Computed values

| formula | case | method | remark | result |
|---|---|---|---|---|
| an O dangling bond (backed by one Hf) near the interface of amorphous HfO2 on monolayer MoS2 | 2.0 Å into the amorphous HfO2 from interface 1 | TASK | one site in one model; the same calculation in HSE06 missed its lab check | E_t − E_V (+1/-1, ML MoS2) 0.38 eV |
| S vacancy with added 2 F near the interface of amorphous SiO2 on monolayer MoS2 | defect depth 1.5 Å from interface 1, host monolayer MoS2 | TASK | one site in one model; one charge is only metastable; a nearby site is lower; a lower state of another sort isn't counted; the same calculation in HSE06 missed its lab check | E_t − E_V (+2/0, ML MoS2) -0.24 eV; E_t − E_V (+1/0, ML MoS2) -0.55 eV |